{"compound": "mercury zirconium sulfide (HgZrS3)", "space_group": "R-3c", "method": "PBEsol", "lattice constant a [Å]": 6.594, "lattice constant c [Å]": 17.65, "density [g/cm³]": 5.816, "mean distance to the nearest neighbour [Å]": 2.487, "shortest distance between two atoms [Å]": 2.473}
{"compound": "NbAs", "space_group": "I41md", "method": "PBE", "formation energy [eV/atom]": -0.67}
{"compound": "Co-Ir compound CoIr3", "space_group": "Pm-3m", "method": "PBEsol", "density of states within about 0.4 eV of the Fermi level [states/eV per atom]": 1.375, "energy of mixing from Ir and Co in the Fm-3m structure [meV/atom]": 37.96}
{"compound": "ordered Ge0.5Sn0.5O2", "space_group": "Cmmm", "system": "(010) face, 13.3 Å thin film", "method": "PBEsol", "ionization potential [eV]": 7.68}
{"compound": "La2FeCoSi2", "space_group": "P-4m2", "method": "PBE", "density of states within about 0.4 eV of the Fermi level [states/eV per atom]": 0.660}
{"compound": "Co-Ag compound CoAg", "space_group": "P4/nmm", "system": "(110) face, 5.8 Å thin film", "method": "PBEsol", "work function [eV]": 4.66}
{"compound": "WMoSSe3", "space_group": "P3m1", "system": "neutral S-on-W antisite, 24-atom cell", "method": "GFN1-xTB (tight binding)", "remark": "doubtful: it relaxed to a cell whose proportions differ from the given one's by over 8%", "calculated gap between filled and empty levels [eV]": 0.053}
{"compound": "WMoS4", "space_group": "Cm", "system": "sheet, 2 layers", "method": "r2SCAN+rVV10", "remark": "doubtful", "electron affinity [eV]": 4.24}
{"compound": "Hf-Zr-Pb compound Hf2Zr3Pb", "space_group": "P-6m2", "system": "neutral lead vacancy, supercell of 24 atoms", "method": "PBE", "density of states within about 0.4 eV of the Fermi level [states/eV per atom]": 0.997}
{"compound": "gallium aluminum nitride (GaAl2N3)", "space_group": "Cmc2_1", "system": "mercury replacing gallium, 1 out of 4", "method": "vdW-DF-C09", "remark": "doubtful: a missing or small moment may come from starting with too little spin, or none", "net spin moment of the cell [μB]": 0.000, "largest spin moment on one atom [μB]": 0.000}
{"compound": "PdCs2I2F4", "space_group": "C2/m", "system": "(100) face, 17.7 Å thin film", "method": "PBE", "electron affinity [eV]": 4.59}
{"compound": "tungsten molybdenum rhenium sulfide (WMo2ReS8)", "space_group": "Pm", "system": "two-dimensional structure, 1-layer", "method": "PBE+D3(BJ)", "formation energy [eV/atom]": -0.75}